DFT results

- Ca1 S5 Sr4 (space group I4/mmm, #139): BLYP harmonic average of the effective mass of holes over crystal directions 0.544 m_0
- Al1 Ni1 Pd1 Rh1 (space group F-43m, #216), Zn_Ni, 1 in 8: TASK density of states N(E) averaged over approximately E_F ± 0.4 eV 0.740 states/eV per atom, spin polarisation of the electronic states near the Fermi level -68.91 %, largest local magnetic moment (spin contribution) 0.822 μB